{"compound": "surface reaction PH₃_ads → PH₂_ads + H_ads on tetragonal MoSi₂(110) terminated by both Mo and Si atoms", "method": "harmonic transition-state theory on optB88-vdW//rev-vdW-DF2", "remark": "the same calculation in rev-vdW-DF2 missed its lab check on barriers", "log₁₀ of the forward rate constant kf (s⁻¹) at 200 °C": 3.8, "log₁₀ of the forward rate constant kf (s⁻¹) at 300 °C": 5.3, "log₁₀ of the forward rate constant kf (s⁻¹) at 400 °C": 6.3, "log10 kb (s⁻¹ per site, unit coverages) at 300 °C": 6.6, "log10 of the reaction probability per gas-surface collision at 300 °C": 0.0}
{"compound": "Ag adatom on Rh(111)", "method": "PBEsol", "remark": "the same calculation in r2SCAN+rVV10 missed its lab check on metal adatoms", "E_ads (vs. isolated atom, negative = bound) [eV]": -2.789}
{"compound": "nickel monoaluminide", "space_group": "No. 221", "system": "scandium impurity atoms dissolved, chemical potentials bounded by the elemental phases or spontaneous vacancy formation, competing compounds not considered", "method": "RPBE on r2SCAN geometries", "remark": "the same calculation in r2SCAN missed its lab check; this route is in doubt", "Q (V_Ni mechanism, equilibrium, Ni-rich, from the most stable site) [eV]": 6.05, "equilibrium Ea for Al-vacancy-assisted diffusion from the ground-state site, Ni-rich [eV]": 2.36, "equilibrium Ea for Ni-vacancy-assisted diffusion from the ground-state site, Al-rich [eV]": 2.93, "Q (V_Al mechanism, equilibrium, Al-rich, from the most stable site) [eV]": 3.40}
{"compound": "gaseous AlMe(OiPr)", "system": "name: isopropoxo(methyl)aluminium", "method": "binary-encounter-Bethe (BEB) theory on G0W0 levels//ωB97X-D3(BJ)", "remark": "not checked against measurements", "electron energy at which the ionization cross section peaks [eV]": 70}
{"compound": "Ti segregated at the Σ9 (114)[11̄0] symmetric tilt grain boundary in bcc W", "system": "A = 0.85 nm² per solute", "method": "RPBE", "remark": "the same calculation in r2SCAN missed its lab check", "segregation energy at the preferred site with respect to the substitutional position in bulk W (negative = exothermic) [eV]": -0.44}
{"compound": "hydrogen interstitial (H_i) in amorphous In-Al oxide with In:Al = 2:1", "method": "DD-PBE0", "remark": "a learned potential made the glass; not checked against measurements; only 6 of 12 sites gave a value; in r2SCAN it would probably ionise first at most sites; a larger cell would probably lower r2SCAN's barrier at some sites", "standard deviation among sites of the lowest single-hop barrier for hydrogen hopping from a metal to a hydroxyl, charge state -1 [eV]": 0.22}
{"compound": "GaAlSb2", "space_group": "P-4m2", "system": "Pb on Al's site, an ordered alloy", "method": "HSE06", "remark": "spin-orbit coupling matters here, and is left out; this method missed its lab check", "trap level Et − Ev (+1/0) [eV]": 0.98, "trap depth Ec − Et (+1/0) [eV]": 0.11}
{"compound": "Cu(hfac)(vtms) adsorbed on Al-terminated θ-CuAl2(001) precovered with 13.7 H per nm²", "system": "1.83 nm² cell, hfac: hexafluoroacetylacetonate, vtms: vinyltrimethylsilane, SiC5H12", "method": "rev-vdW-DF2", "remark": "the surface itself rearranges; the layer rearranges into a higher form than its reference, and a lower one may exist; it may split as it lands; may include a further rebuilding of the surface", "minimum adsorbate–surface Cu–Al distance [Å]": 2.53, "minimum adsorbate–surface O–Al distance [Å]": 1.82, "minimum adsorbate–surface C–Al distance [Å]": 2.08, "longest Cu–C bond in the adsorbed species [Å]": 2.15, "d_max(C-C) within the adsorbate [Å]": 1.53, "longest C–Si bond in the adsorbed species [Å]": 1.90}
{"compound": "amorphous indium-gallium oxide (1:5 In:Ga)", "system": "O atom (bonded to 3 Ga; 3.79 Å from the defect) at interstitial H (charge +1; as a hydroxyl; nearest metals Ga at 2.4 Å, Ga at 2.5 Å, Ga at 2.7 Å, Ga at 2.7 Å and In at 3.5 Å)", "method": "HSE06 on r2SCAN geometries", "remark": "such values missed their lab check; a learned potential made the glass; includes a lasting rearrangement of the glass", "electric quadrupole coupling constant C_Q of the O-17 nucleus [MHz]": 5.79}
{"compound": "B at the Σ11 (113)[1-10] symmetric tilt grain boundary in fcc Au", "system": "one solute atom per 0.71 nm²", "method": "r2SCAN", "remark": "this method missed its lab check", "impurity segregation energy at the preferred site with respect to an interstitial position in bulk Au (negative = exothermic) [eV]": -0.41}
{"compound": "Ta–N bond cleavage in TaO(OH)₂-NHTaO(OH)₂ (a cluster model of an oxidized tantalum nitride surface) by HF in aqueous solution", "system": "extra explicit waters: 3, etchant: 1 M, path: new group binds to the metal first", "method": "r2SCAN-D4/SMD//B3LYP-D4", "remark": "this method missed its lab check; includes the metal's uptake of water; the metal may hold too few waters; forms with a further bridge, which can be much lower, were left out", "Gibbs free energy of the reactant complex relative to the separated reactants at 25 °C [kJ mol⁻¹]": -103.9, "G(TS1) − G(separated reactants) for Ta–F bond formation with H transfer at 25 °C [kJ mol⁻¹]": -92.0, "free energy at 25 °C of the intermediate with the bond unbroken and a new non-aqua ligand on the metal centre, relative to the isolated reactants [kJ mol⁻¹]": -152.8, "Gibbs free energy ΔG at 25 °C of the second transition state, in which the Ta–N bond breaks and H is transferred, referenced to infinitely separated reactants [kJ mol⁻¹]": -105.6}
{"compound": "adsorbate-free Co(0001) surface", "system": "ordered monolayer of the carboxylic acid C11H5F17O2 (R-COOH → RCOO* + ½ H2, R = 1H,1H,2H,2H-perfluorodecyl), coverage 3.17 molecules nm⁻², 1 per surface cell", "method": "rev-vdW-DF2", "tail gauche bond count [per cell]": 0, "mean number of adsorbate–substrate bonds [per molecule]": 2, "avg. bond length, adsorbate O to substrate Co [Å]": 1.98}